Simulation summary

Compound  Symmetry  Theory  Remark  Result
Sn3GeMo4O16  Pm  DFT-r2SCAN  -  bulk modulus 18 GPa
HgCd2F6  P-3m1  r2SCAN+rVV10  -  bulk modulus 115 GPa
SnRuTe  P2_1/c  r2SCAN+rVV10  -  density 8.89 g/cm³; energy above competing phases 23 meV/atom; cohesive energy 4.50 eV/atom
Ti4AlC3  P6_3/mmc  DFT-HSE06  -  calculated band gap 0.0 eV
RHO-type zeolite SiO2  Im-3m  BEEF-vdW  -  net magnetic moment 0.0 μB per atom
CoIr2  P63/mmc  DFT-r2SCAN  -  density 18.39 g/cm³; energy above competing phases 27 meV/atom; cohesive energy 6.30 eV/atom; states at Fermi level 0.86 per eV per atom
Li3Ba5Ag2Te5F5  P-4m2  DFT-HSE06  -  calculated band gap 2.9 eV
HoIrPb  P-62m  DFT-r2SCAN  with spin-orbit coupling  energy above competing phases 33 meV/atom